Formula, Case, Method, Remark, Segregation energy relative to the most stable bulk Mo site (negative = bound) [eV]
interstitial C at the asymmetric 33.6° grain boundary (-2 -13 5)/(-3 -3 2) (Σ33) in bcc Mo, "site ranked 40 of 76 from the most stable by a learned potential, 0.72 solute atoms per nm²", RPBE, not checked against measurements, -0.95